First-principles data

Task: estimate the r2SCAN+rVV10 result for Ca5Sb4 [Cmce, #64].
Answer: bulk over shear modulus 2.00, longitudinal sound speed 4.11 km/s, transverse sound speed 2.25 km/s, mean sound speed 2.51 km/s, Debye temperature 240 K and minimum lattice thermal conductivity 0.49 W/(m K)

Task: estimate the r2SCAN shifted to the HSE06 gap result for SiO2 [C222].
Answer: refractive index at long wavelengths 1.40, electronic permittivity 1.95, refractive index at 589 nm 1.40, birefringence at long wavelengths 0.001, birefringence at 589 nm 0.001 and Abbe number 88
When SiO2 (phase not stated) is measured, the size of the birefringence is 0.009. When SiO2 (quartz, P3121) is measured, the refractive index is 1.55 (rounded). When SiO2 (α-quartz, P3121) is measured, the electronic permittivity is 2.4.